{"formula": "Ir4LiTh", "sg": "#216", "xc": "DFT-r2SCAN", "crystallographic density Dx [g/cm³]": 15.91, "energy relative to competing phases [meV per atom]": -13, "cohesive energy [eV atom⁻¹]": 6.57, "total density of states (TDOS) at EF [per eV per atom]": 1.14}
{"formula": "AlCdCuTe3", "sg": "#8", "xc": "DFT-HSE06", "computed energy gap [eV]": 1.52}
{"formula": "Sc4TiN4", "sg": "I4/m", "xc": "linear response in r2SCAN", "λ": 0.26}
{"formula": "Mg2Pd3Sc3", "sg": "#99", "xc": "DFT-r2SCAN", "heat of formation [eV atom⁻¹]": -0.66}